First-principles data

ωB97M-V//r2SCAN+rVV10 run on OH-terminated amorphous SiO₂ (4.1 OH nm⁻²), reaction O-H* + Ru(dmpd)2 → O-Ru(dmpd)* + Hdmpd (Ru(dmpd)2 = bis(2,4-dimethylpentadienyl)ruthenium) at a full inhibitor layer of (dimethylamino)trimethylsilane (bound by SiMe3(NMe2) + H* → SiC3H9* + C2H7N; 2.8 per nm²), 1.45 nm² periodic slab model (remark: not checked against measurements; from a constrained structure, not a true saddle; one patch of a glass that a learned potential made; the slab has a lower form) finished: apparent barrier (transition state vs. separated reactants) = 2.39 eV, activation barrier from the adsorbed state = 3.10 eV, change in transition-state energy due to the inhibitor (inhibited − uninhibited, most favorable site on each) = 2.26 eV
rev-vdW-DF2//r2SCAN+rVV10 run on OH-terminated amorphous HfO₂ (6.7 OH nm⁻²), reaction O-[C6H11]* + HfCl4 → O-HfCl3* + [C6H11]Cl at a full inhibitor layer of 3-hexyne (bound by hexyne + H* → C6H11*; 2.5 per nm²), less one molecule per cell,, 1.19 nm² periodic slab model (remark: not checked against measurements; one patch of a glass that a learned potential made) finished: apparent barrier (transition state vs. separated reactants) = 0.23 eV, activation barrier from the adsorbed state = 1.66 eV, reaction energy with the products still adsorbed, referenced to the separated reactants = -0.61 eV, reaction energy including product desorption, relative to the separated reactants = 0.11 eV
r2SCAN+rVV10 run on OH-terminated amorphous Al₂O₃ (7.2 OH nm⁻²), reaction AlMe3 → AlMe2* + Me* (AlMe3 = trimethylaluminium), 1.11 nm² periodic slab model (remark: this method missed its lab check on barriers; one patch of a glass that a learned potential made; other bonds change too; the slab has a lower form) finished: apparent barrier (transition state vs. separated reactants) = -1.30 eV
r2SCAN+rVV10 run on bare Ru(0001), reaction [C6H6N]* + Hf(MeCp)2Me(OMe) → Me* + [C6H6N]Hf(MeCp)2(OMe)* (Hf(MeCp)2Me(OMe) = methoxo(methyl)bis(methylcyclopentadienyl)hafnium) at a full inhibitor layer of aniline (bound by aniline → C6H6N* + ½ H2; 1.9 per nm²), 1.57 nm² cell (remark: not checked against measurements) finished: apparent barrier (transition state vs. separated reactants) = -0.46 eV, activation barrier from the adsorbed state = 0.65 eV, reaction energy with the products still adsorbed, referenced to the separated reactants = -1.65 eV
rev-vdW-DF2//r2SCAN+rVV10 run on bare W(110), reaction Mo(NMe2)4 → C8H23MoN4* + H* (by C-H scission; Mo(NMe2)4 = tetrakis(dimethylamido)molybdenum) at a full inhibitor layer of (dimethylamino)trimethylsilane (bound by SiMe3(NMe2) → SiC5H14N* + ½ H2; 2.0 per nm²), 1.48 nm² cell (remark: not checked against measurements; an unconfirmed saddle) finished: apparent barrier (transition state vs. separated reactants) = 1.03 eV, activation barrier from the adsorbed state = 1.56 eV, change in transition-state energy due to the inhibitor (inhibited − uninhibited, most favorable site on each) = 4.86 eV
r2SCAN+rVV10 run on amorphous Si₃N₄ with 4.3×10¹⁴ cm⁻² NH₂ and 4.3×10¹⁴ cm⁻² NH, reaction [C5H9O2]* + Hf(NMe2)4 → NMe2* + [C5H9O2]Hf(NMe2)3 (Hf(NMe2)4 = tetrakis(dimethylamido)hafnium) at a full inhibitor layer of pivalic acid (bound by tBuCOOH + NH2* → C5H9O2* + NH3; 3.4 per nm²), 1.16 nm² periodic slab model (remark: not checked against measurements; from a constrained structure, not a true saddle; its edge-sharing tetrahedra may be unusually reactive; one patch of a glass that a learned potential made; other bonds change too; the slab has a lower form) finished: apparent barrier (transition state vs. separated reactants) = 5.06 eV, activation barrier from the adsorbed state = 5.71 eV
optB88-vdW//r2SCAN+rVV10 run on bare (111) face of copper, reaction [CH3O3S]* + Ru(tmm)(CO)3 → [CH3O3S]Ru(tmm)(CO)2* + CO (Ru(tmm)(CO)3 = tricarbonyl(trimethylenemethane)ruthenium) at a full inhibitor layer of methanesulfonic acid (bound by MeSO3H → CH3SO3* + ½ H2; 5.4 per nm²), less one molecule per cell,, 1.48 nm² periodic slab model (remark: not checked against measurements; the reference layer relaxed to a lower form) finished: apparent barrier (transition state vs. separated reactants) = 1.02 eV, activation barrier from the adsorbed state = 1.77 eV, reaction energy with the products still adsorbed, referenced to the separated reactants = 0.51 eV, reaction energy including product desorption, relative to the separated reactants = 0.85 eV